Within PBE+D3(BJ), Ga-site Cd (Cd_Ga) in hexagonal gallium(II) sulfide (biaxial ε_∥ = -2.25% on (0001), doping level 1/16) (remark: doubtful: the moment doesn't fit the electron count, so bands are partly filled on this k-mesh) is found to have a total spin moment m_s of the cell of 0.563 μ_B and a maximum local spin moment of 0.071 μ_B.
Within LDA, CuAlSSe in Cc is found to have a m_e* of 0.17 m_0.
The (010) surface of Nb2Se3 in P21/m (6.9 Å film) was studied in PBEsol (remark: doubtful: it includes the strain energy of another functional's geometry), where its surface formation energy equals 0.94 J/m².
Ti-site Ta (Ta_Ti) in HfSi2Ti in Pmc21 (25% Ta-doped) was studied in r2SCAN (remark: doubtful: the average over energy may be far from the value at the Fermi level itself, and can even change the other way), where its electronic DOS in a window of about ±0.4 eV centered on the Fermi energy equals 0.340 states/eV per atom.
The (110) face of Al4Co3Ru in P4/mmm (8.1 Å thick) was studied in PBEsol, where its surface formation energy equals 2.46 J/m².
When ZnO (P63mc) is measured, the ionisation energy is 7.47 eV. Within PBEsol, the (110) surface of ZnO in F-43m (9.7 Å film) is found to have an ionisation energy of 6.03 eV.
AuS2Y in P3m1 was studied in PBE, where its unit-cell edge length a equals 4.464 Å, its c-axis length equals 5.720 Å, its ρ_calc equals 5.888 g/cm³, its average nearest-neighbor distance equals 2.581 Å and its minimum interatomic distance equals 2.545 Å.
Within PBE, a neutral Se vacancy in a sheet of TaSe2 (36-atom cell, Ta-rich) is found to have a formation energy E_f of 0.47 eV.
A sheet of In2TeSe in Cm (2 layers) was studied in rev-vdW-DF2, where its calculated direct band gap equals 0.874 eV.
Within PW91, GeO8SiSn2 in C2 (remark: doubtful: it includes the strain energy of another functional's geometry) is found to have a ΔE_f of -1.81 eV/atom.
The (11-20) face of As2CoNiSi2 in R3m (8.2 Å thick) was studied in LDA, where its electronic DOS in a window of about ±0.2 eV centered on the Fermi energy equals 0.415 states/eV per atom.
A neutral Ge vacancy (site 7 of 10) in SnGe10Si in Pm (24-atom cell) was studied in LDA, where its average displacement of first-nearest-neighbor atoms away from the defect site equals -0.509 Å and its largest displacement of a host atom equals 1.686 Å.
Measurements on Mg0.5Zn0.5O (alloy) find a band gap of 4.5 eV (film, metastable solid solution). MgO2Zn in Cm was studied in PBEsol, where its calculated widest gap in the density of states around E_F equals 1.998 eV and its calculated occupied-unoccupied gap equals 1.998 eV.
S-site P (P_S) in PdPtSTe in R3m (1 in every 7 substituted) was studied in rev-vdW-DF2, where its electronic DOS in a window of about ±0.4 eV centered on the Fermi energy equals 0.483 states/eV per atom.
zinc-blende tin carbide was studied in PBE0@PBE, where its calculated electronic band gap equals 2.07 eV.
AgCuIn4 in I422 was studied in PET-OMAD-S (machine-learned potential) (remark: without LO-TO splitting), where its highest Γ-point phonon frequency equals 180 cm-1.
Within PET-OMat-S (machine-learned potential), a neutral Te vacancy (V_Te) (site 2 of 3) in Mo4S2Se3Te3 in P3m1 (36-site supercell, all Δμ = 0 relative to the elemental phases) (remark: doubtful: it includes the strain energy of another functional's geometry) is found to have a formation energy E_f of 2.01 eV.
The (11-20) face of beta-nickel monosulfide (4.7 Å thick) was studied in PBEsol, where its E_vac − E_F equals 5.16 eV.
LiSr3CaGaAs4 in Cm was studied in PBE, where its ΔE_f equals -1.01 eV/atom.
Within r2SCAN, the (110) face of zirconium disilicide in Fddd (8.8 Å thick) is found to have a surface formation energy of 2.04 J/m².
Within HSE06, a nanosheet of SSbScSe2 (remark: doubtful) is found to have a CBM depth below vacuum of 3.51 eV.
A nanosheet of S4SeSn2Te3Zr2 was studied in WC, where its electronic DOS in a window of about ±0.4 eV centered on the Fermi energy equals 0.292 states/eV per atom.
Within PBE, the (100) surface of tetragonal BaFe2As2 in I4/mmm (4.0 Å film) (remark: doubtful) is found to have a CBM depth below vacuum of 4.05 eV.
O-site Cl (Cl_O) (site 2 of 2) in BaCaO8W2 in C2 (1 in every 16 substituted) was studied in HSE06@PBE, where its calculated widest gap in the density of states around E_F equals 3.282 eV, its calculated occupied-unoccupied gap equals 2.181 eV, its total spin moment m_s of the cell equals 1 μ_B and its maximum local spin moment equals 0.640 μ_B.
C2SiTi in P63mc was studied in PBE, where its calculated widest gap in the density of states around E_F equals 1.196 eV and its calculated occupied-unoccupied gap equals 1.196 eV.
A nanosheet of ClMnPZn in R3m (number of layers: 1) was studied in PBE+D3(BJ) (remark: not the ground state; doubtful: the k-mesh, or the interpolation on it, may be too coarse), where its magnetic moment per atom equals 1.23 Bohr magnetons per atom.
Within EAM (force field), Al12Cu3Pt in Im-3m is found to have a bulk modulus B_0 of 91 GPa.
Within PBE+D3(BJ), the (100) face of AgCa in Cmcm (4.1 Å thick) (remark: doubtful) is found to have an electronic DOS in a window of about ±0.2 eV centered on the Fermi energy of 0.319 states/eV per atom.
Within PBEsol, a neutral Al vacancy (V_Al) in AlAs3Ga2 in P21 (24-site supercell, all Δμ = 0 relative to the elemental phases) is found to have a formation energy E_f of 3.53 eV.
The (11-20) face of α-lithium metaaluminate (5.7 Å thick) was studied in HSE06@PBE, where its ionisation energy equals 7.33 eV.
Ge-site Sb (Sb_Ge) in rhombohedral germanium monotelluride (1 in every 16 substituted) was studied in SevenNet-l3i5 (machine-learned potential), where its energy of substitution equals 0.08 eV.
Pb substituting for Ga (4-fold site) in Ga4SnO8 in C2/m (1 in 8) was studied in PBEsol, where its energy of substitution equals 3.95 eV.